Calculated properties

Within r2SCAN on r2SCAN+rVV10 geometries, a Sb atom (bonded to 3 C, and to 3 Cu of the surface) of intact adsorbed SbMe3 on bare Cu(111) slab (coverage 1.14 × 10¹⁴ cm⁻²) is found to have a Bader atomic charge q(Sb) in the electronic ground state of 1.17 e, a Bader charge on Sb in the core-hole state, including the charge of the hole of 1.12 e and a screening electrons gained by the adsorbate with the core hole (Bader count, which overstates charge transfer) of 0.74.